Computed values

A surface O atom (bonded to 2 H and Hf; donating an H bond to O; 0.2 Å above the adsorbate-free surface's top heavy atom) beside intact adsorbed (3-aminopropyl)triethoxysilane on hydroxylated (-111) surface of monoclinic HfO2 with 2.3 terminal and 2.3 bridging OH groups per nm² (surface coverage 0.76 nm⁻²) was studied in r2SCAN on r2SCAN+rVV10 geometries (remark: partly dissociated, with a bond stretched by over 18%; a bond of the surface opens), where its ground-state partial charge on O from Bader analysis equals -1.34 e and its QTAIM charge of O in the presence of the core hole, including the hole's charge equals -0.90 e.
Zn on Al's site next to a vacancy of O in alpha-Al2O3 in R-3c (charge -1, atom: O with 3 Al at 1.81 to 1.91 Å and 1 Zn at 2.06 Å, 2.1 Å from the defect) was studied in r2SCAN, where its ground-state q_Bader(O) equals -1.61 e and its change in O Bader charge relative to the perfect crystal equals 0.07 e.